According to r2SCAN, Sr₃Pd₈Pt intermetallic (space group R-3m) has an average Bader charge of Sr of 1.38 e, an average Bader charge of Pd of -0.41 e and an average Bader charge of Pt of -0.86 e.